Calculated properties

adsorbed Mg 4-mer on O-modified Ru(0001) (2×2 adlayer, θ = 1/4, hcp threefold sites), prior to any reaction with the substrate by PBEsol (remark: the same calculation in r2SCAN+rVV10 missed its lab check; a larger cell may hold a lower, longer shape; rests on an intact structure that is metastable against reacting with the surface) => energy of the heaped or upright form less the flat-lying form 1.86 eV